DFT results

At the r2SCAN+SOC level, holes in Ba2CaGa2P4 (C2/m) (remark: The undoped crystal's own electrons and holes change the coefficient by 10 μV/K or more up to 10¹⁹ per cm³ at 600 K and up to 10²⁰ at 900 K, and the second set's often at heavier doping and lower temperature too. Those values, of which some even have their sign reversed, hang on the gap, and on giving electrons and holes the same relaxation time. r2SCAN usually makes a gap too narrow. HSE06 gives these bands a gap of 0.86 eV) shows a highest power factor over relaxation time (300 K) of 22 ×10¹⁰ W/(m K² s), a highest power factor over relaxation time (600 K) of 40 ×10¹⁰ W/(m K² s) and a highest power factor over relaxation time (900 K) of 52 ×10¹⁰ W/(m K² s). According to r2SCAN+SOC, YAsSe (#62) (remark: The undoped crystal's own electrons and holes change the coefficient by 10 μV/K or more up to 10¹⁹ per cm³ at 300 K, up to 10²⁰ at 600 K and up to 10²⁰ at 900 K, and the second set's often at heavier doping and lower temperature too. Those values, of which some even have their sign reversed, hang on the gap, and on giving electrons and holes the same relaxation time. r2SCAN usually makes a gap too narrow. HSE06 gives these bands a gap of 0.10 eV) has a undoped Seebeck coefficient (a, 300 K) of 85 μV/K, a undoped Seebeck coefficient (a, 600 K) of 185 μV/K, a undoped Seebeck coefficient (a, 900 K) of 262 μV/K, a undoped Seebeck coefficient (b, 300 K) of -149 μV/K, a undoped Seebeck coefficient (b, 600 K) of -141 μV/K and a undoped Seebeck coefficient (b, 900 K) of -148 μV/K. According to r2SCAN, SrB₂C₂ (#140) (300 K) has a cubic forces at classical thermal displacements percent of harmonic of 12, a four phonon percent of heat carrying phonons scattering of 4 and a tunnelling percent of conductivity of 1. At the r2SCAN level, CuGaTeS (#9) shows a largest shear thickness coupling k2 of 0.2 %, a largest clamped film e31f of 0.12 C/m² and a largest harvesting figure of 0.1 GPa.